AlSc2 in P63/mmc, site-exchange disorder, long-range order parameter 0.76, where 1 is ordered and 0 random / PBEsol / crystallographic density Dx: 3.12 g/cm3 / relative volume difference from the pristine crystal with the same number of sites (uncertain by 0.5 percentage points or more): 0.2 %
wurtzite Zn0.67Mg0.33O containing 16.7 at.% calcium relative to total cations, stress-free, one quasi-random Zn24Mg16Ca8O48 cell / r²SCAN+rVV10 / volumetric mass density: 4.234 g/cm3 / effective polar phonon frequency normal to the c axis: 432 cm^-1 / effective polar phonon frequency parallel to c: 371 cm^-1